Calculated properties

Formula & Space group & Theory & Result \\
\hline
MnCoNi$_{2}$ & I4/mmm, #139 & r2SCAN + spin-orbit coupling & orbital magnetic moment of manganese with spins along c 0.013 Bohr magnetons; Mn orbital moment for magnetization along the a axis 0.013 Bohr magnetons \\
LaIrGe$_{2}$ & Cmcm, #63 & DFT-r2SCAN & EFG tensor eigenvalue V$_{zz}$ for Ir -4.03 ×10²¹ V/m²; asymmetry parameter η of the Ir EFG tensor 0.71 \\
Sr2AuRhO6 & C2/m & r2SCAN + spin-orbit coupling & m$_{orb}$(Rh) for M ∥ [−0.30 0 1] 0.089 Bohr magnetons \\
Ba$_{3}$Np$_{2}$O$_{4}$N$_{3}$ & P$\bar{1}$, #2 & DFT-r2SCAN & first-neighbor distance r(Np–N) 1.94 angstrom; first-neighbor distance r(Np–O) 2.07 angstrom; first-neighbor distance r(Ba–O) 2.58 angstrom \\